Calculated properties

According to hybrid DFT (HSE06), a complex of a C-on-Si antisite defect and a C-on-Si antisite defect in 4H-SiC in P6_3mc (4H polytype, charge +1, spin 1/2, on the quasi-cubic site of Si and the quasi-cubic site of Si, about C1 symmetry, nucleus: Si with 4 C at 1.88 to 1.92 Å, 4.29 Å from the atom with the most spin) (remark: the isotropic part lacks core polarization) has a principal ²⁹Si hyperfine value (smallest in size) of -16.3 MHz, a principal ²⁹Si hyperfine value (middle in size) of -16.6 MHz and a principal ²⁹Si hyperfine value (largest in size) of -24.7 MHz.